Calculated properties

We ran r2SCAN meta-GGA on Rh on Al's site in alpha-Al2O3 (R-3c) (charge 0, atom: O with 3 Al at 1.85 to 2.01 Å and 1 Rh at 2.02 Å, 2.0 Å from the defect) and found that its ground-state Bader charge of O is -1.48 e and its Δq_Bader(O) relative to the pristine bulk is 0.19 e.
When Cu(hfac)(cod) adsorbed on Al-terminated θ-CuAl2(001) (cod: 1,5-cyclooctadiene, hfac: hexafluoroacetylacetonate) is calculated with RPBE//rev-vdW-DF2 (remark: the same calculation in rev-vdW-DF2 missed its lab check; a bond is so stretched that an adsorbate may be little more than its pieces; some starts fell apart, so it may be short-lived), the adsorption energy (negative values indicate binding) is -0.78 eV and the ΔEf (vs. Cu(s), CH4(g), H2O(g), HF(g), H2(g)) is 20.11 eV.
When the reaction [NiCl2]2(g) + 7/5 Si2H6(g) → Ni2Si(s) + 2/5 SiHCl3(g) + 7/5 SiCl2(g) + 4 H2(g) is calculated with rev-vdW-DF2 (remark: this method missed its lab check, putting depositions too far uphill), the electronic energy change of the reaction, ΔE is -5.00 eV, the Gibbs reaction energy at 200 °C, all gases at 1 bar each is -6.72 eV, the Gibbs reaction energy at 300 °C, all gases at 1 bar each is -7.04 eV and the Gibbs reaction energy at 400 °C, all gases at 1 bar each is -7.36 eV.
We ran r2SCAN meta-GGA on the Σ85 (760)[001] symmetric tilt grain boundary in fcc Al (remark: this method missed its lab check) and found that its specific grain boundary energy is 0.378 J/m2 and its areal excess volume is 0.17 Å.
We ran HISS on an O vacancy with added N near the interface of amorphous SiO2 on amorphous InGaZnO4 (2.2 Å into the amorphous InGaZnO4 from interface 1) (remark: one site in one model; a lower structure may be missing; a nearby site is lower; a lower state of another sort isn't counted; includes a wider rearrangement of the stack; an unsure charge correction; not checked against measurements) and found that its passivation reaction energy referenced to N2 molecules, with the Fermi level at mid-gap of amorphous InGaZnO4 (negative = exothermic) is 1.91 eV and its E_reaction (passivation by NH3, −3/2 H2) at EF = E_midgap of a-InGaZnO4, negative for exothermic is 3.14 eV.
When wurtzite AlN doped with Hf (12.5% of cation sites), charge-compensated by cation vacancies (4.17% of cation sites) (unstressed, disorder represented by a single Al40Hf6N48 quasirandom cell) is calculated with HSE06 on r²SCAN+rVV10 geometries (remark: this method missed its lab check), the computed bandgap energy (counting any defect levels) is 4.00 eV.
When the reaction Si-CH3 + H2 → Si-H + CH4 of one molecule with one Si-CH3 bond in organosilicate glass (SiCOH) with CH3/Si = 1/3 (Si30C10O55H30 model) (attack on Si bonded to 3 O and 1 C, cleaving one 1.84 Å bond to C that carries 3 H and 1 Si, at 109°, 110° and 115° to that bond, site chosen for low TS energy) is calculated with r²SCAN+rVV10 (remark: the glass is a bond-switching model), the computed HOMO–LUMO gap at Γ of the initial molecule-free cell is 6.27 eV, the computed supercell band gap at Γ with the unreacted molecule nearby is 6.31 eV, the computed Eg(Γ) at the transition state is 4.94 eV and the computed supercell band gap at Γ in the product state is 6.32 eV.
We ran RPBE//rev-vdW-DF2 on the CO adsorbate layer on the Si termination of TiSi(210) (axis convention b < c < a) (supercell area of 0.97 nm²) (remark: not checked against measurements; at best metastable in rev-vdW-DF2; a forced packing, past saturation) and found that its mean adsorption energy (per adsorbate, negative for favorable adsorption) at a surface density of 16.4 nm⁻² is 0.18 eV.
We ran LAK on r²SCAN geometries on an O atom (bonded to 4 Zn; 3.86 Å from the defect) at interstitial H (charge -1; as a hydroxyl; nearest metals Zn at 2.4 Å, Zn at 2.4 Å, In at 2.6 Å, Zn at 2.7 Å and Zn at 2.7 Å) in amorphous In-Ga-Zn-O (In:Ga:Zn = 1:3:6) (remark: such values missed their lab check; a learned potential made the glass; metals trap two of the electrons, and in HSE06 such forms are almost never as stable as charge +1) and found that its NQCC C_Q for ¹⁷O is 2.92 MHz.
When rutile TiO2 with 2 Al_Ti and 1 V_O per 8-f.u. cell (most stable configuration found, (110)-oriented film at 50% of the strain needed to lattice-match MoO2, Cm symmetry, axes of the ideal rutile cell (a ≤ b)) is calculated with DFT-LDA (remark: not checked against measurements; undoped rutile TiO2 comes out much too soft; includes local shifts around the defects), the mean polar displacement Δ_Ti along a is 0.018 Å, the mean Ti polar displacement ⟨ub⟩ is 0.018 Å and the polar displacement parallel to c averaged over titanium sites is 0.035 Å.
When gaseous PtOCl (name: chlorooxoplatinum) is calculated with ωB97M-V//ωB97X-D3(BJ) (remark: not checked against measurements), the vertical detachment energy of the anion is 3.69 eV.
When layered hexagonal (held flat) GaN with Sc on 50% of the cation sites (clamped to the wurtzite phase's (0001) plane at 0% biaxial strain, one quasi-random Ga24Sc24N48 cell) is calculated with r2SCAN meta-GGA (remark: not checked against measurements), the total energy relative to the wurtzite-structure film is 188.7 meV per formula unit.
We ran DFT (PBEsol) on chlorine substituted for aluminum at the coincidence-site-lattice (CSL) interface of RuAl(110) and Ti(0001) (1 solute per 1.26 nm², 10:18 surface unit cell match, twist angle 5.3°, Ti strain -2.2% and -4.2%) (remark: the same calculation in r2SCAN missed its lab check; an idealized interface, with no sites tried inside the Ti; the conductor would break within itself first) and found that its change in ideal work of separation per segregant atom, Rice-Wang thermodynamic model, segregant on the Ti fracture surface (negative if embrittling) is -2.88 eV.
We ran r²SCAN+rVV10 on a C atom (in a molecule with no bond to the surface; bonded to 2 H, N and C; one of 4 alike) of intact adsorbed Hf(NEtMe)4 on a-SiO2 (4.1 Si-CH3/nm²) (surface coverage 0.69 nm⁻²) (remark: one small patch, and a learned potential made the glass) and found that its length of the C–H bond is 1.10 Å, its length of the C–N bond is 1.45 Å, its carbon–carbon bond length is 1.53 Å and its height h above the top non-H atom of the adsorbate-free slab is 2.7 Å.
We ran r²SCAN+rVV10 on centrosymmetric orthorhombic Hf0.5Zr0.5O2 (space group Pbcn) with 6.25% of the cations replaced by Sn and 1.56% of the O sites left vacant without charge compensation (unstressed, disorder represented by a single Hf15Zr15Sn2O63 quasirandom cell) (remark: not checked against measurements) and found that its shortest edge length of the pseudo-cubic unit cell is 4.957 Å, its intermediate pseudocubic lattice constant is 5.191 Å and its largest pseudocubic lattice parameter is 5.662 Å.
When Ru(C2H4)Cp(CO)2 adsorbed on Ru(10-11) is calculated with RPBE//rev-vdW-DF2 (remark: the same calculation in rev-vdW-DF2 missed its lab check; a ligand is bound by another atom than usual; some starts fell apart, so it may be short-lived), the formation energy (reference phases: Ru(s), CH4(g), H2O(g), H2(g)) is 10.31 eV.
We ran r²SCAN+SOC on orthorhombic bismuth rhenium oxide BiReO4 (Cmcm) (relaxed using the r2SCAN functional, a the shortest axis and b the longest) and found that its average carrier speed at the Fermi level is 5.81 ×10⁵ m/s.
When a Ga atom (bonded to 4 O; 3.45 Å from the defect) at an O vacancy (charge +2; the missing O was bonded to 1 In and 2 Ga; nearest metals Ga at 2.1 Å, In at 2.4 Å, Ga at 2.5 Å, Ga at 3.2 Å and Ga at 3.4 Å) in amorphous In-Ga-Zn-O (In:Ga:Zn = 1:2:1) is calculated with r2SCAN meta-GGA (remark: not checked against measurements; a learned potential made the glass; without the cell's charged background, about 0.2 eV higher per unit of positive charge; with the core hole its sign may differ), the Ga 1s BE shift (initial state only) vs. mean Ga BE of the defect-free film is -0.05 eV and the initial-state contribution to the Ga 1s binding energy shift, referenced to the same atom with no defect present is 0.07 eV.
When hexagonal lutetium platinum boride LuPt2B (P6222) (r2SCAN-relaxed structure) is calculated with r²SCAN+SOC + Boltzmann transport with a constant mean free path (remark: the same calculation in r2SCAN missed its lab check; the mean Hall coefficient's sign depends on the scattering that is assumed), the initial slope dρ_H/dB of the ordinary Hall resistivity for B ∥ a at 295 K (negative if electron-like) is 19.2 ×10⁻¹⁰ m³/C, the RH (ordinary, B → 0, B ∥ c, T = 295 K, negative if electron-like) is 37.9 ×10⁻¹⁰ m³/C and the low-field ordinary Hall constant at 295 K, averaged over field directions (positive if hole-like) is 25.5 ×10⁻¹⁰ m³/C.
We ran LAK on hydrogen on oxygen's site in a stack of monoclinic HfO2(010) sandwiched between TiN(001) electrodes (in m-HfO2, 9.9 Å from the outermost atomic plane of the electrode at interface 1, coordinated by 3 Hf, 9.4×10¹³ cm⁻²) (remark: one site in one model) and found that its charge state q(EF = EF,electrode) is 1 e, its electron transfer to the electrode from the defect (QTAIM/Bader), number of electrons is 0.44 and its charge state of the H atom by Bader charge partitioning is -0.66 e.
We ran TASK on r²SCAN geometries on Si3Ge in the P-4m2 structure with 2.08% substitution of Si by As (7.5×10²⁰ cm⁻³) (ordered alloy, periodic array of neutral dopants, site beside 2 Si and 2 Ge, at the undoped r2SCAN lattice, site symmetry mm2, no spin-orbit coupling) (remark: not checked against measurements; another form is close in energy, and other methods may prefer it; the sampled k-points may miss some valleys) and found that its height of the Fermi level above the conduction band bottom is 0.427 eV.
We ran RPBE on Ag on Al's site in L12 Al3Sc (Pm-3m) (remark: not checked against measurements) and found that its minimum principal component of the elastic dipole tensor (positive = expansive) is 0.5 eV, its intermediate principal elastic dipole component (sign convention: positive = expansive) is 1.9 eV and its highest principal component of the elastic dipole tensor, P_max (positive for expansion of the host) is 1.9 eV.
When a substitutional nitrogen impurity at the arsenic site complexed with an arsenic monovacancy in cubic GaAs (charge -1, C1 symmetry, local vibrational mode: the highest of 3) is calculated with PBEsol at r²SCAN's lattice, the harmonic frequency calculated in the 64-atom host supercell with one k-point is 453 cm-1.
We ran ωB97M-V//ωB97X-D3(BJ) on the gas-phase oxidative-addition reaction [Ir(acac)(CO)] + H2O → [IrH(acac)(OH)(CO)] (acac: acetylacetonate) (remark: this method missed its lab check on transition metals' reaction enthalpies) and found that its enthalpy of reaction at 298 K is -117.1 kJ mol⁻¹, its ΔrG(100 °C, 1 bar) is -60.8 kJ mol⁻¹, its ΔrG(200 °C, 1 bar) is -45.6 kJ mol⁻¹, its ΔrG(300 °C, 1 bar) is -30.6 kJ mol⁻¹ and its ΔrG(400 °C, 1 bar) is -15.7 kJ mol⁻¹.